Crystal  Space group  System  Theory  Result
NiRuAl3  Cmme  2 + 2 superlattice  HSE06  computed bandgap 0.00 eV
Mg$_2$GeSiN$_4$  I-4  -  HSE06  cell volume per atom 11.1 Å3/atom